DFT results

Crystal, Space group, Theory, Remark, Formation energy referenced to the I-42m phases of Cu₃SbS₄ and Li₃SbS₄ [meV atom⁻¹]
LiCu₂SbS₄, "I-42m, tetragonal", HSE06, doubtful: it includes the strain energy of another functional's geometry, -5.623